Calculated properties

1. Ga3InBAs5 in R3m: PET-MAD-S 1.6 (machine-learned potential) C44 37.27 GPa, ν_VRH 0.251, empirical-model Hv 6.245 GPa, longitudinal sound speed in the polycrystalline material 4.816 km/s, polycrystalline transverse sound velocity 2.777 km/s, Debye temperature from elastic constants 327.8 K
2. MoTiCN in R3m: PET-OMAD-S (machine-learned potential) C44 194.0 GPa, ν_VRH 0.262, longitudinal sound speed in the polycrystalline material 8.341 km/s, polycrystalline transverse sound velocity 4.736 km/s, Debye temperature from elastic constants 732.8 K
3. calcium cobalt germanide CaCoGe in P4/nmm: SevenNet-l3i5 (machine-learned potential) (remark: doubtful: it relaxed to a cell whose proportions differ from the given one's by over 8%) C44 14.27 GPa, ν_VRH 0.219, longitudinal sound speed in the polycrystalline material 3.436 km/s, polycrystalline transverse sound velocity 2.062 km/s, Debye temperature from elastic constants 245.5 K
4. potassium lanthanum hafnium oxide KLaHf2O6 in P4/mmm, at the lattice parameters of KLaTi2O6: MACE-MPA-0 (machine-learned potential) C44 76.19 GPa, ν_VRH 0.334, longitudinal sound speed in the polycrystalline material 7.237 km/s, polycrystalline transverse sound velocity 3.614 km/s, Debye temperature from elastic constants 524.3 K
5. Cd7S3Te4 in R3m: SevenNet-0 (machine-learned potential) C44 9.45 GPa, ν_VRH 0.369, longitudinal sound speed in the polycrystalline material 3.194 km/s, polycrystalline transverse sound velocity 1.455 km/s, Debye temperature from elastic constants 154.1 K
6. CClN in R3m: PET-MAD-S 1.6+D3(BJ) (machine-learned potential) C44 1.18 GPa, ν_VRH 0.324
7. barium yttrium silicide BaYSi4 in P6/mmm: PET-OMat-S (machine-learned potential) C44 43.50 GPa, ν_VRH 0.347
8. SrAgSn in P-62m: PET-MAD-S 1.6 (machine-learned potential) C44 26.00 GPa, ν_VRH 0.298, longitudinal sound speed in the polycrystalline material 3.274 km/s, polycrystalline transverse sound velocity 1.757 km/s, Debye temperature from elastic constants 194.7 K